crystal; space group; case; observed; method; remark; result
LiSiNO; Pca21; -; -; HSE06@PBE; -; theoretical band gap 6.85 eV
SnGe3Te4; Cm; -1.5% biaxial strain in the (001) plane; -; AM05; doubtful: the gap is so narrow that the bands may be inverted; mean electron effective mass 0.36 electron masses
Mg5ZnO6; Cm; -; -; MACE-MPA-0 (machine-learned potential); -; formation energy -2.58 eV per atom
PtZrSe4; P2/m; -; -; r2SCAN+D3(BJ); -; theoretical band gap 0.28 eV
Mo3NbSe8; Pmm2; -3% uniaxial strain along [001]; -; PBE+D3(BJ); -; "density of states within about 0.4 eV of the Fermi level 0.293 states/eV per atom; energy relative to the unstrained cell 9.817 meV/atom; uniaxial stress, positive in tension -5.194 GPa"
rhombohedral indium monoselenide; -; -; -; PBE+D3(BJ); -; volume 29.3 Å³ per atom
Zn6SSe5; P3m1; -; -; HSE06+D3(BJ); -; theoretical smallest direct gap 2.365 eV
Co2Fe; C2/m; +0.75% uniaxial strain along [001]; -; MEAM (force field); -; "energy relative to the unstrained cell 0.653 meV/atom; uniaxial stress, positive in tension 2.426 GPa"
BiP3Se2Te4; Imm2; at 4 GPa; -; DFT-r2SCAN; -; "lattice constant a 3.954 Å; lattice constant b 5.779 Å; lattice constant c 20.94 Å; density 6.734 g/cm³; mean distance to the nearest neighbour 2.768 Å; shortest distance from Se to its first shell of neighbours 2.761 Å"
LuGaO3; P63/mmc; -; -; DFT-PBEsol; -; formation energy -2.91 eV per atom
Ag2AuSn; P3m1; +0.5% biaxial strain in the (0001) plane; -; vdW-DF-cx; -; "mean Fermi velocity 11.35 10⁵ m/s; energy relative to the unstrained cell 0.524 meV/atom; mean in-plane stress, positive in tension 0.607 GPa"
Sn6Mn6Hf; P6/mmm; spins alternating (0001) planes; -; MS2; doubtful: it includes the strain energy of another functional's geometry; energy relative to the ferromagnetic start 40.93 meV per Mn atom
CuKTeN2; P-4m2; -; -; DFT-PBE; -; volume 19.8 Å³ per atom
AgCdC12; P6/mmm; -; -; PET-OMAD-S (machine-learned potential); -; volume 14.4 Å³ per atom
SbGa2As3; Imm2; -; -; DFT-PBE; -; formation energy -0.06 eV per atom
ZnZr2; I4/mmm; -; -; MACE-MPA-0 (machine-learned potential); -; volume 20.4 Å³ per atom
Sn3NiNaO8; Cm; -; -; PBE+U; -; formation energy -1.82 eV per atom
PbSnHf2O6; P4/mmm; -; -; DFT-PBEsol; -; "density 9.297 g/cm³; mean distance to the nearest neighbour 2.225 Å; lattice constant a 4.113 Å; lattice constant c 8.225 Å; mean distance from the Hf site to its 6 nearest neighbours 2.056 Å"
AgLi4Br5; I4/mmm; at 1 GPa; -; DFT-PBE; -; hole mass (harmonic mean over directions) 0.501 m_e
HfZrS4; -; sheet, +3% uniaxial strain in its plane, at right angles to a shortest lattice vector; -; PET-OMAD-S (machine-learned potential); -; "energy relative to the unstrained cell 7.196 meV/atom; uniaxial stress, positive in tension 2.013 N/m"
TiAl2SrO6; P4/mmm; -; -; DFT (LDA); -; hole mass (harmonic mean over directions) 0.620 m_e
Au; Fm-3m; +3% biaxial strain in the (001) plane; -; DFT-PBE; -; "density of states within about 0.2 eV of the Fermi level 0.291 states/eV per atom; mean Fermi velocity 13.38 10⁵ m/s; mean in-plane stress, positive in tension 0.922 GPa"
Sn3SiC4; P-43m; -; -; DFT-PBE; -; formation energy 0.56 eV per atom
β-tin(IV) nitride; P63/m; -; Sn3N4 (γ, spinel, Fd-3m): band gap 1.55 eV; DFT-PBEsol; doubtful: the gap is so narrow that the bands may be crossed or inverted; theoretical band gap 0.10 eV